Task: estimate the PBE result for cubic AgHg₃Li₁₂ (space group Pm3̄m, cubic) (remark: doubtful).
Answer: mixing enthalpy with respect to Fm3̄m HgLi₃ and Fm3̄m AgLi₃ 3.141 meV per atom